First-principles data

Calculations on 2H-WSe2 (P63/mmc) with S on 6.25% of the Se sites (2.0×10²¹ cm⁻³) (bulk layered crystal, periodic array of neutral dopants, at the undoped r2SCAN+rVV10 lattice, no spin-orbit coupling) with HSE06 on r²SCAN+rVV10 geometries (remark: not checked against measurements) yield a shift of the valence band edge on doping (aligned at the host's cores) of 0.015 eV, a spectral weight kept by the valence band edge of 100 %, a share of the valence band edge on S of 2.4 %, a shift of the conduction band edge on doping (aligned at the host's cores) of 0.019 eV, a spectral weight kept by the conduction band edge of 97 % and a share of the conduction band edge on S of 1.3 %.

Calculations on cubic SrTiO3 (Pm-3m) containing 1.0×10²¹ cm⁻³ substitutional Mo on Ti sites (6.25% site fraction) (periodic array of neutral dopants, at the undoped r2SCAN lattice, site symmetry m-3m, no spin-orbit coupling) with TASK on r²SCAN geometries (remark: not checked against measurements; another form is close in energy, and other methods may prefer it; its carriers are neither clearly free nor bound) yield a shift of the valence band edge on doping (aligned at the host's cores) of -0.055 eV, a spectral weight kept by the valence band edge of 99 %, a share of the valence band edge on Mo of 0.0 % and a spin splitting of the valence band edge (minority minus majority) of -0.008 eV.

With TASK on r²SCAN geometries, we obtain for rutile GeO2 (P42/mnm) with Ti on 4.17% of the Ge sites (1.5×10²¹ cm⁻³) (periodic array of neutral dopants, at the undoped r2SCAN lattice, no spin-orbit coupling) (remark: not checked against measurements) a shift of the valence band edge on doping (aligned at the host's cores) of -0.007 eV, a spectral weight kept by the valence band edge of 100 %, a share of the valence band edge on Ti of 0.1 %, a shift of the conduction band edge on doping (aligned at the host's cores) of 0.182 eV, a spectral weight kept by the conduction band edge of 94 % and a share of the conduction band edge on Ti of 0.6 %.

With LAK on r²SCAN+rVV10 geometries, we obtain for γ-InSe (R3m) with Si on 6.25% of the In sites (1.1×10²¹ cm⁻³) (bulk layered crystal, periodic array of neutral dopants, site beside 3 Se and 1 In (in its layer's upper half, along z), at the undoped r2SCAN+rVV10 lattice, site symmetry 3m, no spin-orbit coupling) (remark: not checked against measurements; another form is close in energy, and other methods may prefer it; its carriers are neither clearly free nor bound) a shift of the valence band edge on doping (aligned at the host's cores) of -0.086 eV, a spectral weight kept by the valence band edge of 96 % and a share of the valence band edge on Si of 0.9 %.

With TASK on r²SCAN geometries, we obtain for Si-doped InAlP2 (P-4m2, 1.4×10²¹ cm⁻³, 12.5% of In sites substituted) (ordered alloy, periodic dopants in charge state q = 0, undoped lattice parameters from r2SCAN, w/o SOC) (remark: not checked against measurements) a shift of the valence band edge on doping (aligned at the host's cores) of -0.084 eV, a spectral weight kept by the valence band edge of 91 %, a share of the valence band edge on Si of 0.4 %, a shift of the conduction band edge on doping (aligned at the host's cores) of -0.231 eV, a spectral weight kept by the conduction band edge of 90 % and a share of the conduction band edge on Si of 9.3 %.

Calculations on ZnO (P63mc) at a doping level of 2.6×10²¹ cm⁻³ (6.25% substitution of Zn by Tl) (periodic dopants in the neutral charge state, lattice vectors of the r2SCAN-relaxed undoped host, spin-orbit effects omitted) with r²SCAN (remark: not checked against measurements) yield a shift of the valence band edge on doping (aligned at the host's cores) of 0.016 eV, a spectral weight kept by the valence band edge of 88 %, a share of the valence band edge on Tl of 0.3 %, a shift of the conduction band edge on doping (aligned at the host's cores) of -0.675 eV, a spectral weight kept by the conduction band edge of 80 % and a share of the conduction band edge on Tl of 20 %.

Calculations on crystalline AlAs (F-43m) containing 6.25 Si_Al impurities per hundred Al sites (1.4×10²¹ cm⁻³) (periodic dopants in the neutral charge state, lattice vectors of the r2SCAN-relaxed undoped host, spin-orbit effects omitted) with LAK on r²SCAN geometries (remark: not checked against measurements) yield a shift of the valence band edge on doping (aligned at the host's cores) of -0.059 eV, a spectral weight kept by the valence band edge of 98 %, a share of the valence band edge on Si of 0.8 %, a shift of the conduction band edge on doping (aligned at the host's cores) of -0.095 eV, a spectral weight kept by the conduction band edge of 98 % and a share of the conduction band edge on Si of 7.9 %.

Calculations on wurtzite CdS, space group P6₃mc (No. 186), doped with Ga at 1.39% of the Cd sites (2.8×10^20 cm^-3) (periodically repeated neutral impurity, at the pure host's r2SCAN+rVV10 lattice constants, SOC not included) with r²SCAN (remark: not checked against measurements) yield a shift of the valence band edge on doping (aligned at the host's cores) of -0.025 eV, a spectral weight kept by the valence band edge of 98 %, a share of the valence band edge on Ga of 0.0 %, a shift of the conduction band edge on doping (aligned at the host's cores) of -0.057 eV, a spectral weight kept by the conduction band edge of 98 % and a share of the conduction band edge on Ga of 1.9 %.

Calculations on Zn2SnO4 (P4122), with 25% of Sn replaced by Zr (3.1 × 10^21 cm^-3) (periodic dopants in the neutral charge state, lattice vectors of the r2SCAN-relaxed undoped host, spin-orbit effects omitted) with r²SCAN (remark: not checked against measurements) yield a shift of the valence band edge on doping (aligned at the host's cores) of -0.022 eV, a spectral weight kept by the valence band edge of 98 %, a share of the valence band edge on Zr of 0.2 %, a shift of the conduction band edge on doping (aligned at the host's cores) of 0.319 eV, a spectral weight kept by the conduction band edge of 88 % and a share of the conduction band edge on Zr of 1.3 %.

Calculations on α-Ga2O3 (R-3c) with Ge on 6.25% of the Ga sites (2.6×10²¹ cm⁻³) (periodic array of neutral dopants, at the undoped r2SCAN lattice, no spin-orbit coupling) with r²SCAN (remark: not checked against measurements) yield a shift of the valence band edge on doping (aligned at the host's cores) of -0.076 eV, a spectral weight kept by the valence band edge of 97 %, a share of the valence band edge on Ge of 0.1 %, a shift of the conduction band edge on doping (aligned at the host's cores) of -0.271 eV, a spectral weight kept by the conduction band edge of 97 % and a share of the conduction band edge on Ge of 7.0 %.

Calculations on crystalline ZnSe (F-43m) containing 6.25 In_Zn impurities per hundred Zn sites (1.4×10²¹ cm⁻³) (periodic dopants in the neutral charge state, lattice vectors of the r2SCAN-relaxed undoped host, spin-orbit effects omitted) with TASK on r²SCAN geometries (remark: not checked against measurements; its carriers are neither clearly free nor bound) yield a shift of the valence band edge on doping (aligned at the host's cores) of 0.010 eV, a spectral weight kept by the valence band edge of 97 %, a share of the valence band edge on In of 0.7 % and a spin splitting of the valence band edge (minority minus majority) of 0.027 eV.

Calculations on heavily doped InSb (F-43m) with 3.12% substitution of In by Hg ([Hg] = 4.5×10²⁰ cm⁻³) (periodically repeated neutral impurity, at the pure host's r2SCAN+rVV10 lattice constants, SOC not included) with HSE06 on r²SCAN geometries (remark: not checked against measurements) yield a shift of the valence band edge on doping (aligned at the host's cores) of 0.097 eV, a spectral weight kept by the valence band edge of 97 %, a share of the valence band edge on Hg of 1.7 %, a shift of the conduction band edge on doping (aligned at the host's cores) of 0.033 eV, a spectral weight kept by the conduction band edge of 100 % and a share of the conduction band edge on Hg of 1.2 %.

Calculations on Si3Ge (P-4m2) with Ga on 1.56% of the Ge sites (1.9×10²⁰ cm⁻³) (ordered alloy, periodic array of neutral dopants, at the undoped r2SCAN lattice, no spin-orbit coupling) with LAK on r²SCAN geometries (remark: not checked against measurements) yield a shift of the valence band edge on doping (aligned at the host's cores) of 0.050 eV, a spectral weight kept by the valence band edge of 92 %, a share of the valence band edge on Ga of 2.3 %, a shift of the conduction band edge on doping (aligned at the host's cores) of 0.018 eV, a spectral weight kept by the conduction band edge of 99 % and a share of the conduction band edge on Ga of 0.4 %.

With r²SCAN, we obtain for crystalline GaSb (F-43m) containing 6.25 Be_Ga impurities per hundred Ga sites (1.1×10²¹ cm⁻³) (periodically repeated neutral impurity, at the pure host's r2SCAN+rVV10 lattice constants, SOC not included) (remark: not checked against measurements) a shift of the valence band edge on doping (aligned at the host's cores) of 0.074 eV, a spectral weight kept by the valence band edge of 99 %, a share of the valence band edge on Be of 1.0 %, a shift of the conduction band edge on doping (aligned at the host's cores) of 0.160 eV, a spectral weight kept by the conduction band edge of 96 % and a share of the conduction band edge on Be of 1.4 %.

With LAK on r²SCAN geometries, we obtain for heavily doped GaSb (F-43m) with 3.12% substitution of Sb by Si ([Si] = 5.5×10²⁰ cm⁻³) (periodically repeated neutral impurity, at the pure host's r2SCAN+rVV10 lattice constants, SOC not included) (remark: not checked against measurements) a shift of the valence band edge on doping (aligned at the host's cores) of 0.047 eV, a spectral weight kept by the valence band edge of 100 %, a share of the valence band edge on Si of 1.3 %, a shift of the conduction band edge on doping (aligned at the host's cores) of 0.041 eV, a spectral weight kept by the conduction band edge of 99 % and a share of the conduction band edge on Si of 1.0 %.

With TASK on r²SCAN geometries, we obtain for heavily doped GaSb (F-43m) with 1.56% substitution of Ga by C ([C] = 2.7×10²⁰ cm⁻³) (periodically repeated neutral impurity, at the pure host's r2SCAN+rVV10 lattice constants, SOC not included) (remark: not checked against measurements) a shift of the valence band edge on doping (aligned at the host's cores) of -0.018 eV, a spectral weight kept by the valence band edge of 98 % and a share of the valence band edge on C of 0.3 %.